Calculated properties

* amorphous InGaZnO4 of low density (5.24 g/cm³), O atom (bonded to 1 In, 1 Ga and 1 Zn; 2.96 Å from the defect) at an O vacancy holding one H (charge -1; as H on metal; the missing O was bonded to 2 Ga and 1 Zn; nearest metals Zn at 1.5 Å, Ga at 1.7 Å, Ga at 2.1 Å, In at 3.3 Å and In at 3.8 Å): LAK on r2SCAN geometries (remark: such values missed their lab check; a learned potential made the glass; metals trap two of the electrons, and in HSE06 such forms are almost never as stable as charge +1) quadrupole coupling C_Q of ¹⁷O 4.76 MHz